Calculated properties

When a surface Ta atom (bonded to 10 Ta, and to In of the adsorbate; level with the adsorbate-free surface's top heavy atom; one of 3 alike) beside reacted InMe3 (split into CH3In (on Ta) and 2 × CH3 (on Ta)) on clean Ta(110) surface (coverage 0.81 per nm²) is calculated with RPBE ΔSCF on r2SCAN+rVV10 geometries (remark: its lab check passed, but had no case like this; other products may be lower), the Ta 4f7/2 core-level binding energy relative to EF (calibrated against one experimental peak) is 21.83 eV and the Ta 4f7/2 BE shift from the substrate signal is 0.27 eV.